DFT results

According to DFT (r2SCAN), WO<sub>3</sub> in Pbcm (remark: has imaginary modes; without LO-TO splitting) has a maximum zone-center phonon frequency (no LO-TO splitting) of 1059 cm⁻¹.

At the HSE06 + spin-orbit coupling level, holes in BaGaAsO in P6<sub>3</sub>mc shows a thermoelectric power at 900 K and a carrier density of 1e+18 cm⁻³ of 615 uV/K, a thermoelectric power at 900 K and a carrier density of 1e+19 cm⁻³ of 419 uV/K, a thermoelectric power at 900 K and a carrier density of 1e+20 cm⁻³ of 240 uV/K and a thermoelectric power at 900 K and a carrier density of 1e+21 cm⁻³ of 102 uV/K.